Calculations on the reaction Ru(EtCp)2 → C14H17Ru* + H* (by C-H scission; Ru(EtCp)2 = bis(ethylcyclopentadienyl)ruthenium) at a full inhibitor layer of ethanol (bound by EtOH → C2H5O* + ½ H2; 5.7 per nm²), less one molecule per cell, on bare Ru(0001) (1.57 nm² cell) with r2SCAN+rVV10 (remark: an unconfirmed saddle; the inhibitors move aside, over an unknown barrier) yield a length of the reacting C–H bond in the transition-state structure of 1.52 Å, a length of the reacting H–Ru bond in the transition-state structure of 1.71 Å and a length of the reacting C–Ru bond in the transition-state structure of 2.13 Å.